## TiSiC$_{2}$ [No. 156], P-on-C substitution (site 2 of 8), 1 in 24
PET-OMat-S (machine-learned potential) results
substitution energy: -0.10 eV

## TaWS3Se [P3m1], Bi substituting for Se (next to 3 W), 1 in 6
PET-OMat-S (machine-learned potential) results
remark: doubtful: it includes the strain energy of another functional's geometry
substitution energy: 1.81 eV

## Ga$_{6}$AsN$_{5}$ [No. 157], Ge-on-Ga substitution (site 2 of 3), 1 in 18
DFT-LDA results
remark: doubtful: it includes the strain energy of another functional's geometry
substitution energy: 1.83 eV

## Ba$_{2}$ZrTiO$_{6}$ [No. 99], Sn-on-Ti substitution, 1 in 4
GGA-PBEsol results
remark: doubtful
substitution energy: 4.46 eV

## InGaTe2 [R-3m], Pd substituting for In, 1 in 7
SevenNet-0 (machine-learned potential) results
substitution energy: -0.01 eV

## CaMg$_{4}$Y [No. 216], Cd-on-Mg substitution, 1 in 16
PET-OMat-S (machine-learned potential) results
substitution energy: -0.50 eV

## FeSi-type RuSi [No. 198], Ni-on-Ru substitution, 1 in 32
PET-OMat-S (machine-learned potential) results
substitution energy: 0.20 eV

## Sn2S3Se [Ima2], Bi substituting for Sn (next to 4 S and 2 Se), 1 in 8
GGA-PBEsol results
remark: doubtful: it includes the strain energy of another functional's geometry
substitution energy: 1.02 eV

## ordered In₀.₂₅Ga₀.₂₅Al₀.₅N [P-42m, #111], lead replacing gallium (Pb_Ga), 1/4 substitution
MS2 results
remark: doubtful: it includes the strain energy of another functional's geometry
substitution energy: 3.54 eV

## TaNbRu2 [P4/mmm], W substituting for Ta, 1 in 8
RPBE results
remark: doubtful: it includes the strain energy of another functional's geometry
substitution energy: 1.25 eV

## Na$_{2}$HPO$_{4}$ [No. 4], N-on-O substitution (site 4 of 4), 1 in 16
r²SCAN results
substitution energy: 5.25 eV

## HfZr$_{2}$TiO$_{8}$ [No. 3], S-on-O substitution (site 2 of 4), 1 in 32
GGA-PBEsol results
substitution energy: 4.29 eV

## Hf$_{4}$C$_{3}$N [No. 166], B-on-C substitution (site 2 of 2), 1 in 12
MACE-MPA-0 (machine-learned potential) results
substitution energy: 1.72 eV

## Na3As-type Li$_{3}$P, Zn-on-Li substitution (9-fold site), under +2% of biaxial strain in the (0001) plane, 1 in 54
r²SCAN results
remark: doubtful: it includes the strain energy of another functional's geometry
substitution energy: 1.33 eV

## ZrSSe [No. 12], Br-on-S substitution, 1 in 12
PBE+D3(BJ) results
substitution energy: 0.01 eV

## ordered Cs$_{0.5}$Rb$_{0.5}$Cl [No. 123], Te-on-Cl substitution, 1 in 16
GGA-PBEsol results
substitution energy: 3.69 eV

## SnGe [P3m1], Pb substituting for Ge (site 1 of 3), 1 in 12
LDA+SOC results
remark: doubtful: it includes the strain energy of another functional's geometry
substitution energy: 0.56 eV

## Ti5Nb [P6/mmm], Sc substituting for Ti (14-fold site), 1 in 30
PET-OMat-S (machine-learned potential) results
substitution energy: 0.29 eV

## face-centered cubic Ru, substitutional vanadium dopant, 1 in 27
GGA-PBEsol results
substitution energy: -0.40 eV

## TaMoS$_{2}$Te$_{2}$ [No. 187], Br-on-Te substitution, 1 in 8
PBE+D3(BJ) results
substitution energy: -1.09 eV

## kesterite Cu$_{2}$ZnSiSe$_{4}$, Bi-on-Si substitution, 1 in 4
SevenNet-l3i5 (machine-learned potential) results
substitution energy: 0.95 eV

## WMo$_{3}$Se$_{2}$Te$_{6}$ [No. 44], Sb-on-Se substitution, 1 in 4
DFT-LDA results
remark: doubtful: it includes the strain energy of another functional's geometry
substitution energy: 1.65 eV

## Ca3CdO4 [Cmmm], Cl substituting for O (next to 5 Ca and 1 Cd), 1 in 16
GGA-PBE results
remark: doubtful: it includes the strain energy of another functional's geometry
substitution energy: 3.49 eV

## WPt$_{2}$ [No. 71], Ta-on-W substitution, 1 in 9
optB88-vdW results
remark: doubtful: it includes the strain energy of another functional's geometry
substitution energy: -1.41 eV

## ordered Ge$_{0.875}$Si$_{0.125}$ [No. 31], Sb-on-Si substitution, 1 in 4
GGA-PBEsol results
substitution energy: 0.60 eV

## tetragonal PdS, Se-on-S substitution, 1 in 16
SCAN results
remark: doubtful: it includes the strain energy of another functional's geometry
substitution energy: 0.30 eV

## CaCoAuAl$_{9}$ [No. 187], Si-on-Al substitution (10-fold site), 1 in 18
GGA-PBE results
remark: doubtful: it includes the strain energy of another functional's geometry
substitution energy: 0.75 eV

## NbWSe2Te2 [P-6m2], Ta substituting for W, 1 in 4
optB88-vdW results
remark: doubtful: it includes the strain energy of another functional's geometry
substitution energy: -0.67 eV

## KLaRu$_{2}$O$_{6}$ [No. 38], Sb-on-Ru substitution, 1 in 6
GGA-PBE results
remark: doubtful: it includes the strain energy of another functional's geometry
substitution energy: -1.23 eV

## Sc$_{2}$AlN$_{3}$ [No. 71], Ti-on-Sc substitution, 1 in 10
DFT-LDA results
remark: doubtful: it includes the strain energy of another functional's geometry
substitution energy: 0.17 eV

## Si$_{2}$CGe [No. 156], Sb-on-Ge substitution, 1 in 9
GGA-PBEsol results
substitution energy: 1.62 eV

## full-Heusler Co$_{2}$FeSi, Ru-on-Fe substitution, 1 in 8
GGA-PBEsol results
substitution energy: 1.18 eV